We ran r²SCAN+rVV10 on rescaled rev-vdW-DF2 geometries on a layer of atomic N on the Si-terminated ZrSi2(021) surface (axes c < a < b, 4.9 N atoms/nm²) (remark: the same calculation in rev-vdW-DF2 missed its lab check on pure metals) and found that its mean adsorption energy per N atom (N taken from gaseous NH3 minus 3/2 H2, negative if exothermic) is 0.01 eV.